Computed values

gaseous Sn(CH2tBu)Cl3 (name: trichloro(neopentyl)tin) was studied in PBE0-D3(BJ)//ωB97X-D3(BJ) (remark: not checked against measurements), where its first vertical ionization energy equals 10.11 eV, its electron affinity (vertical) equals 0.36 eV, its adiabatic EA equals 1.72 eV and its anion VDE equals 3.18 eV.
Within RPBE on r2SCAN+rVV10 geometries, isolated Ni atom on free-standing monolayer 1H-MoS2 containing a tilt grain boundary of misorientation angle 21.8° made of 5- and 7-membered rings with S-S homoelemental bonds (remark: not checked against measurements; leaving the opening costs more) is found to have an out-of-plane migration barrier through the layer, starting at the deepest site of 1.20 eV.
Within PBEsol on r2SCAN geometries, slip by 1/6[11-2] on the (111) plane in Pb (Fm-3m) (remark: not checked against measurements) is found to have an unstable stacking fault energy γ_usf with relaxation only normal to the slip plane of 48.6 mJ/m² and a generalized stacking fault energy (GSFE) at the end of the slip path, relaxed only normal to the fault plane of 36.3 mJ/m².
Within DFT (r2SCAN), a Ga atom (bonded to 4 O; 3.95 Å from the defect) at interstitial H (charge -1; as a hydroxyl; nearest metals Ga at 2.4 Å, Zn at 2.5 Å, In at 2.5 Å, Zn at 3.0 Å and In at 3.0 Å) in amorphous InGaZnO4 of low density (4.75 g/cm³) (remark: such values missed their lab check; a learned potential made the glass; it may ionize in a larger cell; metals trap two of the electrons, and in HSE06 such forms are almost never as stable as charge +1) is found to have a C_Q (e²qQ/h) of ⁷¹Ga of 28.3 MHz and a η (EFG) of 0.20.